First-principles data

A C atom (in C3H10N, which has no bond to the surface; bonded to 3 H and C) of reacted HNEtMe (turned into C3H10N (with H from the slab, with no bond to the surface)) on amorphous SiO2 with 4.1 OH per nm² (coverage 0.69 per nm²) was studied in PBEsol ΔSCF on r2SCAN+rVV10 geometries (remark: not checked against measurements; one small patch, and a learned potential made the glass; the surface is metastable, as it has a lower form; other products may be lower), where its core-level C 1s binding-energy shift (relative to C bonded to 3 H and C in gaseous HNEtMe) equals 0.24 eV.